Computed values

Li2LaAlO4 [I-42m]
functional: r2SCAN shifted to the HSE06 gap
real part of the refractive index at 589 nm with the electric field perpendicular to c: 1.83
refractive index n_c at 589 nm: 1.86

monoclinic Cs₂Ho₂HfS₆ [C2/m]
functional: r2SCAN+rVV10 shifted to the HSE06 gap
refractive index n for 589 nm light polarised normal to (001): 2.22
real part of the refractive index for E ∥ a at 589 nm: 2.38
refractive index along the b axis at 589 nm: 2.38